| Crystal | Space group | Functional | Result |
|---|---|---|---|
| RuMo$_2$Si$_2$ | C2/m, #12 | PET-OMat-S (machine-learned potential) | minimum optical phonon frequency ω$_{min}$ at the Γ point (imaginary modes negative) 100.5 cm-1 |
| Cs$_4$TaNb$_3$N$_8$ | P$\bar{4}$, #81 | SevenNet-l3i5 (machine-learned potential) | minimum optical phonon frequency ω$_{min}$ at the Γ point (imaginary modes negative) -29.75 cm-1 |
| C$_5$H$_4$P$_2$O$_3$Se$_2$ | P$\bar{1}$, #2 | r2SCAN+D4 | minimum optical phonon frequency ω$_{min}$ at the Γ point (imaginary modes negative) 39.29 cm-1; one-third of the trace of the high-frequency dielectric tensor 3.661; directionally averaged long-wavelength refractive index 1.913 |
| Zr$_6$SiP$_2$ | P$\bar{6}$2m, #189 | hybrid DFT (HSE06) | minimum optical phonon frequency ω$_{min}$ at the Γ point (imaginary modes negative) 127.9 cm-1 |